crystal; space group; case; functional; remark; result
Zn3MgSe4; P-43m; silicon atom occupying a selenium lattice site (SiSe), alloy with an ordered atomic arrangement; r2SCAN meta-GGA; -; "distance from the Si atom to its nearest neighbour, Se (charge +4) 2.34 Å; displacement of the Si atom from the lattice site (charge +4) 2.44 Å; distance from the Si atom to its nearest neighbour, Zn (charge +2) 2.27 Å; displacement of the Si atom from the lattice site (charge +2) 1.82 Å"
fluorine-passivated Si(100)-2×1 surface with a single F on every dimer atom; -; "C atom (bonded to 3 H and N; C-N 1.45 Å; one of 6 alike) of intact adsorbed Sn(NMe2)4, coverage 0.85 × 10¹⁴ cm⁻²"; r2SCAN ΔSCF on r2SCAN+rVV10 geometries; "not checked against measurements; at best metastable, as a reacted form is lower"; "core-level C 1s binding-energy shift (relative to C bonded to 3 H and N in gaseous Sn(NMe2)4) 0.92 eV; initial-state part of the C 1s shift (relative to C bonded to 3 H and N in gaseous Sn(NMe2)4) 1.85 eV; final-state (screening) part of the C 1s shift (relative to C bonded to 3 H and N in gaseous Sn(NMe2)4) -0.93 eV"
NH2/NH-terminated a-Si3N4 (4.3 NH2 nm⁻², 4.3 NH nm⁻²); -; "etch step (*N)2SiF2 + HF(g) + NH3(g) → (*N)SiF3 + *NH + NH3(g) (HF breaking the Si-N back bond, with NH3 as the proton's relay; once the site has reacted with 1 HF), central Si with r(Si–F) = 1.59, 1.60 Å and r(Si–N) = 1.71, 1.73 Å before reaction, scissile bond 1.71 Å, A_cell = 1.16 nm²"; r2SCAN+rVV10; "its edge-sharing tetrahedra may be unusually reactive; one patch of a glass that a learned potential made; one site of one small amorphous model; the surface is metastable, as it has a lower form"; "length of the new Si-F bond in the product 1.60 Å; length of the new N-H bond in the product 1.01 Å"
single F atom adsorbed on monolayer 1T-ZrS2; -; -; transition-state theory on PBEsol with r2SCAN+rVV10's prefactor; the same calculation in r2SCAN+rVV10 missed its lab check on barriers; "rate per path of hopping in the easiest direction (25 °C) 7.6 s⁻¹; rate per path of hopping in the easiest direction (100 °C) 1700 s⁻¹; rate per path of hopping in the easiest direction (250 °C) 860000 s⁻¹; rate per path of hopping in the easiest direction (400 °C) 2.7e+07 s⁻¹"
hexagonal GeO2; -; complex formed by a fluorine atom occupying an oxygen lattice site and a vacant oxygen site (FO–VO), 0 charge state, S = 1/2, symmetry close to C1; r2SCAN on HSE06 geometries; this charge is never the stable one; "net spin on all the F atoms 0.01 electrons; net spin on all the Ge atoms 0.60 electrons; net spin on all the O atoms 0.39 electrons"
polar o-phase ZrO2 (Pca21, No. 29) with anion-site fractions of 3.12% N and 3.12% Cl; -; Zr32O60N2Cl2 cell at its equilibrium lattice parameters; DFT (PBEsol); -; "mean static permittivity (at fixed strain) 27.1; static permittivity along the long axis a (at fixed strain) 23.5; static permittivity along b (at fixed strain) 28.8; static permittivity along the polar axis c (at fixed strain) 28.8"
H interstitial near the SiO2/4H-SiC(1-100) interface; -; d = 1.8 Å into a-SiO2 (interface 2), coordination 1 O for charge +1 and 1 O for charge -1, Fermi level at the 4H-SiC valence-band maximum, μ from H2 molecules; HISS; "one site in one model; not checked against measurements"; formation energy (charge +1) -1.28 eV
In interstitial near the amorphous HfO2/amorphous InGaZn4O7 interface; -; 1.6 Å into the amorphous InGaZn4O7 from interface 1, bonded to 5 O at charge +3; HISS; "one site in one model; shallow levels aren't counted; includes a wider rearrangement of the stack"; stable charge across the gap of amorphous InGaZn4O7 3 e
4H-SiC; P63mc; complex formed by a magnesium atom occupying a silicon lattice site and a phosphorus atom occupying a silicon lattice site (MgSi–PSi), 4H polytype, charge +1, spin 1, on the quasi-cubic site of Si and the quasi-cubic site of Si, about C1 symmetry, nucleus: Si with 4 C at 1.85 to 1.89 Å, 3.77 Å from the atom with the most spin; DD-PBE0 on HSE06 geometries; the isotropic part lacks core polarization; "isotropic ²⁹Si hyperfine coupling a 12.7 MHz; axial ²⁹Si hyperfine coupling b (A∥ = a + 2b) 0.23 MHz"
t-ZrO2; -; indium atom occupying a zirconium lattice site (InZr); r2SCAN with HSE06 band edges; "the host's gap may be too narrow; the carriers probably lie mostly on the host's atoms; this method missed its lab check"; "transition level above valence band (+1/-1) 1.40 eV; transition level below conduction band (+1/-1) 4.31 eV"
θ-Al2O3; C2/m; Si on Al's site, on the Al site with 4 O neighbours at a mean 1.77 Å, net spin 0 μB at charge +1 and 1 μB at charge 0; HISS; "one charge is never the lowest (negative U); such barriers missed their lab check, and real ones can be far lower"; classical capture barrier from the configuration-coordinate curves (hole capture at charge 0) 2.17 eV
Cl-precovered Rh(211) (5.6 Cl per nm²) with adsorbed O2; -; in-plane cell area 1.07 nm²; rev-vdW-DF2; an adsorbed state may be short-lived; "net Bader charge on the adsorbate -0.69 e; work function change on adsorption 0.18 eV; highest harmonic wavenumber of the adsorbate 778 cm-1"
GaN(0001) surface with spectator H adatoms away from the reaction site; -; "reaction N2H4(g) + Cl* → N2H3* + HCl(g) (exchange with a surface group; the molecule's H atom bonds to the surface group's Cl atom, and the rest of the molecule stays on the surface) at a surface Ga atom, 75% H coverage of the top-layer atoms, H bonded to a neighbouring Ga, lateral cell area 1.05 nm²"; RPBE//r2SCAN+rVV10; not checked against measurements; "adsorption energy before reaction (negative if bound) -1.34 eV; reaction energy (from the separated reactants to the separated products) 0.26 eV"
gaseous NHF; -; name: fluorohydridonitrogen; binary-encounter-Bethe (BEB) theory on G0W0 levels//ωB97X-D3(BJ); not checked against measurements; "electron-impact ionization rate coefficient (Maxwellian electrons, kT = 2 eV) 2.1e-17 m³/s; electron-impact ionization rate coefficient (Maxwellian electrons, kT = 3 eV) 2.6e-16 m³/s; electron-impact ionization rate coefficient (Maxwellian electrons, kT = 5 eV) 2.3e-15 m³/s; electron-impact ionization rate coefficient (Maxwellian electrons, kT = 10 eV) 1.6e-14 m³/s"
bare monoclinic HfO2(001); -; "C atom (bonded to 2 H, C and Al; one of 2 alike) of intact adsorbed AlEt3, coverage 0.95 per nm²"; PBEsol ΔSCF on r2SCAN+rVV10 geometries; "its lab check passed, but had no case like this; the surface is metastable, as it has a lower form; at best metastable, as a reacted form is lower"; core-level C 1s binding energy (from the vacuum level of the adsorbate-free surface, calibrated to one measured line) 288.83 eV
Si-Ge bond-breaking step in wet etching of SiGe (modeled by the Si(GeH3)(OH)2-GeH3 cluster) by liquid water; -; in neat water with 3 additional explicit waters, associative route; ωB97M-V/SMD//B3LYP-D4; this method missed its lab check; "electronic energy of the first transition state relative to the separated reactants (Si-O forms) 2.3 kJ/mol; electronic energy of the first intermediate relative to the separated reactants (adduct) 0.4 kJ/mol; electronic energy of the second transition state relative to the separated reactants (Si-Ge breaks and H transfer) 32.9 kJ/mol; electronic energy of the second intermediate relative to the separated reactants (with the bond broken and a new group on the center) -1.5 kJ/mol; electronic energy of the third transition state relative to the separated reactants (H transfer) 9.7 kJ/mol"
Si(OH)3–CH3 + HF (aqueous Si–C cleavage, low-k organosilicate cluster model); -; explicit solvation by 2 further H2O, 1 mol dm⁻³ etchant, associative mechanism as an alternative to the lowest route found; r2SCAN-D4/SMD//B3LYP-D4; this method missed its lab check; Gibbs energy barrier at 25 °C (largest rise from the reactants or any minimum reached first) 152.8 kJ/mol
a-In-Ga-O (cation ratio In:Ga = 2:1); -; O atom (bonded to 3 In and 1 Ga at 1.89 to 2.36 Å), melt-quench model no. 8, without defects; r2SCAN with semicore states; "such values missed their lab check; a learned potential made the glass"; quadrupole coupling C_Q of ¹⁷O -2.46 MHz
an extra Co atom in amorphous La2Hf2O7; -; mean over cells' lowest sites; PBEsol on r2SCAN geometries; "not checked against measurements; a learned potential made the glass"; "transition level above valence band (+3/+2) 0.99 eV; transition level above valence band (+2/+1) 2.02 eV; transition level above valence band (+1/0) 2.23 eV; transition level above valence band (0/-1) 2.67 eV"
a-InGaZnO (In:Ga:Zn = 1:2:1); -; O atom (bonded to 2 Ga and 1 Zn at 1.83 to 2.04 Å), melt-quench model no. 5, without defects; LAK on r2SCAN geometries; "such values missed their lab check; a learned potential made the glass"; quadrupole coupling C_Q of ¹⁷O 4.51 MHz
gaseous ZrCl(OEt); -; name: chloro(ethoxo)zirconium; G0W0@ωB97X-D3(BJ)//ωB97X-D3(BJ); "not checked against measurements; a ground state's spin is unsure"; "binding energy of occupied level 13 (counted from the highest, with levels of like energy grouped) 30.2 eV; binding energy of occupied level 14 (counted from the highest, with levels of like energy grouped) 36.1 eV; binding energy of occupied level 15 (counted from the highest, with levels of like energy grouped) 37.3 eV"
aqueous-phase deprotonation [Fe(C3H4N2)2(H2O)4]³⁺ → [Fe(C3H4N2)2(OH)(H2O)3]²⁺ + H⁺; -; ligand, in any protonation state: pyrazole; LC-ωPBE-D3(BJ)/SMD//B3LYP-D4 with no outer waters and a literature proton hydration energy; "the same calculation in ωB97M-V/SMD missed its lab check; the method's mean absolute error on like measurements is 4.1 log units"; pKa at 25 °C -4.8
GaP; -; arsenic atom occupying a gallium lattice site (AsGa), M_tot = 0 μ_B at q = 0, M_tot = 1 μ_B at q = -1; DD-r2SCAN; -; "transition level above valence band (0/-1) 2.12 eV; transition level below conduction band (0/-1) 0.23 eV"
a-Ga-Zn-O (cation ratio Ga:Zn = 1:1); -; "Zn atom (bonded to 4 O; 3.74 Å from the defect) at an O vacancy holding one H (charge +1; as H on metal; the missing O was bonded to 1 Ga and 2 Zn; nearest metals Zn at 1.6 Å, Zn at 1.9 Å, Ga at 2.8 Å, Ga at 3.2 Å and Ga at 3.4 Å)"; HSE06 on r2SCAN geometries; "such values missed their lab check; a learned potential made the glass; includes a lasting rearrangement of the glass; the sign means little, as η is near 1"; quadrupole coupling C_Q of ⁶⁷Zn -11.4 MHz
one Cd atom on suspended single-layer 1T-HfS2 with a closest-spaced pair of V_S, one per face; -; -; rev-vdW-DF2 on r2SCAN+rVV10 geometries; the same calculation in r2SCAN+rVV10 missed its lab check; "binding energy (at its deepest site, against the free atom, positive if bound) 0.94 eV; energy relative to the free atom (at the transition state for passing through) 0.91 eV; energy relative to an adatom on the pristine sheet (at its deepest site) -0.76 eV; energy relative to an adatom on the pristine sheet (at the transition state for passing through) 1.08 eV"
initially bare α-MoO3(010), after replacing 3.1 O per nm² by S; -; reaction O(surface) + H2S(g) → S(surface) + H2O(g), 1.29 nm² cell; RPBE//r2SCAN+rVV10; "not checked against measurements; the slab may be too thin"; "mean reaction energy (from zero up to this coverage) 0.06 eV; mean reaction energy (from 1.5 per nm² up to this coverage) 0.07 eV"
h-BN; P63/mmc; complex formed by a beryllium atom occupying a boron lattice site and a silicon atom occupying a boron lattice site (BeB–SiB), at the measured lattice, charge +1, spin 1/2, about C1 symmetry, nucleus: B with 3 N at 1.43 to 1.45 Å, 1.45 Å from the atom with the most spin; PBEsol on HSE06 geometries; -; "isotropic ¹¹B hyperfine coupling a -9.60 MHz; axial ¹¹B hyperfine coupling b (A∥ = a + 2b) 1.61 MHz; quadrupole coupling eQVzz/h of ¹¹B 3.48 MHz; net spin on the atom (in its Voronoi cell) -0.003 electrons"
interstitial O near the interface of orthorhombic Hf0.5Zr0.5O2(100) on amorphous SiO2; -; 0.8 Å into the amorphous SiO2 from interface 2, bonded to 1 O + 1 Si at charge +2, bonded to 1 Hf + 2 Si at charge -2; HISS; "one site in one model; shallow levels aren't counted; includes a wider rearrangement of the stack; its rebonding leaves an atom further out short of a bond"; "stable charge with the Fermi level at the VBM of orthorhombic Hf0.5Zr0.5O2 2 e; stable charge with the Fermi level at the CBM of orthorhombic Hf0.5Zr0.5O2 -2 e"
amorphous In-Zn oxide (In:Zn = 5:1); -; "In atom (with a share of the trapped electrons; neighbours O at 2.18, 2.25, 2.28, 2.30 and 2.41 Å; nearest metal In at 3.14 Å; 1.65 Å from the defect) at an O vacancy (charge 0; the missing O was bonded to 3 In; nearest metals In at 1.7 Å, In at 1.8 Å, In at 2.1 Å, In at 3.5 Å and In at 3.8 Å)"; r2SCAN meta-GGA; "not checked against measurements; a learned potential made the glass; it may ionize in a larger cell; with the core hole its sign may differ"; "initial-state In 1s binding-energy shift (relative to its element's mean in the defect-free film) 0.65 eV; initial-state In 1s binding-energy shift (relative to the same atom without the defect) 0.47 eV"
clean Mo(110) surface after addition of 10.7 F/nm²; -; recoil ejection of F from the surface, outermost F atom with 2 F-Mo bonds to the surface, 5.576 eV recoil along the outward surface normal, 0.84 nm² cell, 0 K, single trajectory; r2SCAN molecular dynamics; -; "magnetic moment within the F's atomic spheres (at 7.44 fs) 0.00 μB; magnetic moment within the F's atomic spheres (at 16.38 fs) 0.00 μB; magnetic moment within the F's atomic spheres (at 25.77 fs) 0.00 μB; magnetic moment within the F's atomic spheres (at 40.13 fs) 0.45 μB; magnetic moment within the F's atomic spheres (at 57.38 fs) 0.56 μB"
perovskite BaTiO3 with 4 Ba replaced by La and 4 Ti by Ga in a supercell of 8 formula units; -; one SQS supercell, zero stress, Cc symmetry, apc ≤ bpc ≤ cpc; PBEsol on r2SCAN+rVV10 geometries; this method missed its lab check; "optical permittivity along a 5.67; optical permittivity along b 5.67; optical permittivity along c 5.69"
H_O (one H on an O site) in amorphous Ga-Sn-Zn oxide with Ga:Sn:Zn = 1:2:4; -; -; HSE06 hybrid DFT; "a learned potential made the glass; not checked against measurements"; "standard deviation over sites of the lowest single-hop barrier (charge +1, from H on metal to a hydroxyl) 0.69 eV; standard deviation over sites of the lowest single-hop barrier (charge +1, H moves among the metals) 0.84 eV"